First-principles data

Crystal  System  Method  Remark  Result
SiO2 on Si(001) under 1.5% biaxial tension  Si dangling bond (backed by three Si, a centre of the Pb family) (charge -1; 0.7 Å into the Si from the interface; nearest its centre are Si at 0.0 Å, Si at 2.3 Å and Si at 2.4 Å) in a stack  PBEsol on HSE06 geometries  atoms' shifts narrowly missed their lab check; one small model of the interface  initial-state ΔBE(Si 2p) due to the defect (single atom, higher ΔBE of 2 site types 4.1 Å from defect center) -0.36 eV; defect-induced Si 2p BE shift in the initial-state approximation (one atom, 4.2 Å from the defect center) -0.39 eV
CH3N(C)CH(ads) on Ru(0001)  -  RPBE//rev-vdW-DF2  the same calculation in rev-vdW-DF2 missed its lab check  ΔE_form with CH4, NH3 and H2 gases as the energy reference 4.61 eV
neutral Mg atom interacting with a neutral Zr atom in vacuum  lowest electronic state found, relative to the separate atoms  scalar-relativistic ωB97M-V  not checked against measurements  interatomic potential at 1.1 Å 67.41 eV; interatomic potential at 1.2 Å 46.11 eV; interatomic potential at 1.3 Å 31.68 eV; interatomic potential at 1.4 Å 21.99 eV; interatomic potential at 1.5 Å 15.22 eV; interatomic potential at 1.6 Å 10.78 eV
O-site F dopant in low-density a-InGaZnO4 (5.53 g/cc)  at an O site originally bonded to Ga at 1.85 Å, Zn at 1.87 Å, Zn at 1.97 Å, Fermi level at the conduction band minimum, against ½F2 and ½O2  HSE06 (relaxed in HSE06)  a learned potential made the glass; not checked against measurements; one site in one model; the glass itself moved as HSE06 relaxed it  formation energy in charge state +1 -1.33 eV